{"formula": "amorphous phase of InGaZnO4 (270 K/ps quench)", "case": "24 In atoms, quenched sample no. 4, free of defects", "xc": "r²SCAN", "remark": "not checked against measurements; a learned potential made the glass", "standard deviation over atoms of the initial-state In 1s shift [eV]": 0.22, "lowest initial-state In 1s binding-energy shift (relative to their mean) [eV]": -0.56, "highest initial-state In 1s binding-energy shift (relative to their mean) [eV]": 0.50}
{"formula": "amorphous In-Zn mixed oxide with a molar In-to-Zn ratio of 1:1", "case": "36 In atoms, quenched sample no. 2, free of defects", "xc": "r²SCAN", "remark": "not checked against measurements; a learned potential made the glass", "standard deviation over atoms of the initial-state In 1s shift [eV]": 0.26, "lowest initial-state In 1s binding-energy shift (relative to their mean) [eV]": -0.49, "highest initial-state In 1s binding-energy shift (relative to their mean) [eV]": 0.62}
{"formula": "In-Ga-Zn oxide (amorphous, 4:2:3 metal atomic ratio)", "case": "32 In atoms, quenched sample no. 2, free of defects", "xc": "r²SCAN", "remark": "not checked against measurements; a learned potential made the glass", "standard deviation over atoms of the initial-state In 1s shift [eV]": 0.27, "lowest initial-state In 1s binding-energy shift (relative to their mean) [eV]": -0.55, "highest initial-state In 1s binding-energy shift (relative to their mean) [eV]": 0.64}
{"formula": "In-Ga-Zn oxide (amorphous, 1:2:1 metal atomic ratio)", "case": "18 In atoms, quenched sample no. 3, free of defects", "xc": "r²SCAN", "remark": "not checked against measurements; a learned potential made the glass", "standard deviation over atoms of the initial-state In 1s shift [eV]": 0.22, "lowest initial-state In 1s binding-energy shift (relative to their mean) [eV]": -0.46, "highest initial-state In 1s binding-energy shift (relative to their mean) [eV]": 0.35}
{"formula": "In-Ga-Zn oxide (amorphous, 3:1:2 metal atomic ratio)", "case": "36 In atoms, quenched sample no. 4, free of defects", "xc": "r²SCAN", "remark": "not checked against measurements; a learned potential made the glass", "standard deviation over atoms of the initial-state In 1s shift [eV]": 0.29, "lowest initial-state In 1s binding-energy shift (relative to their mean) [eV]": -0.55, "highest initial-state In 1s binding-energy shift (relative to their mean) [eV]": 0.57}